Computed values

Formula  System  Theory  Remark  Result
α-cristobalite SiO2(101) with a single-silanol density of 4.9 nm⁻²  reaction Mg-O-H* + ZrCl4 → Mg-O-ZrCl3* + HCl (next cycle's ligand exchange; following O-H* + MgCp2 → O-Mg(C5H5)* + CpH and then O-Mg(C5H5)* + H2O → O-Mg(OH)* + CpH; the grafted Mg is bonded to two O and one OH of the surface), simulation cell of area 1.63 nm²  r2SCAN+rVV10  this method missed its lab check on barriers; no saddle was found; other bonds change too; the reference surface relaxed to a lower form; the starting fragment isn't quite the equation's; the surface rearranged as it relaxed  reaction barrier with respect to the adsorbed initial state 1.99 eV
Ge(100)-(2×1), with one H on each dimer atom  reaction Ge-H* + ZrCl4 → Ge-Cl* + ZrHCl3 (ligand's swap with surface hydrogen), 1.28 nm² cell  rev-vdW-DF2//r2SCAN+rVV10  not checked against measurements  energy barrier measured from the adsorbed state 1.10 eV; ΔETS with reactants at infinite separation as reference 0.61 eV; reverse reaction barrier relative to the adsorbed product state 0.08 eV; ΔE‡_overall, largest rise from any state to a subsequent one, desorption step included 1.76 eV
Cl/Si(100)-(2×1) with Cl-Si-Si-Cl dimers  etch step Cl2(g) → Cl (held as an anion, near the surface but with no covalent bond to it) + Cl (on the site's own Si and its neighbour Si), with the surface's Si-Si parted (the first reaction of Cl2 near the Si-Ge back bond of (*Ge)(*Si)(*SiCl)SiCl; Ge in place of one of the site's Si neighbours), in-plane cell area of 1.18 nm²  rev-vdW-DF2//r2SCAN+rVV10  r2SCAN+rVV10 missed its lab check on barriers; another bond may react more easily  activation energy Ea with respect to the adsorbed reactant state 0.52 eV; saddle-point energy relative to the separated-reactant asymptote 0.34 eV; reverse barrier 0.56 eV; overall energy barrier (largest rise from any state to a later one) 0.52 eV